First-principles data

With HSE06, we obtain for a pair made of a substitutional sulfur atom and a substitutional carbon atom in silicon (Si) (charge +1, spin 1/2, about C3v symmetry, nucleus: Si with 1 C at 1.91 Å and 3 Si at 2.37 to 2.41 Å, 1.91 Å from the atom with the most spin, mean of 3 alike) (remark: sensitive to the k-mesh; rough, as it's sensitive to the k-mesh; the isotropic part lacks core polarization) a ²⁹Si isotropic hyperfine coupling constant of 33.1 MHz and a ²⁹Si anisotropic HFCC A_aniso (A∥ = A_iso + 2A_aniso) of 0.84 MHz.